Simulation summary

We ran DFT (r2SCAN) on TlCrSe2 (R3m) and found that its bulk modulus is 53 GPa.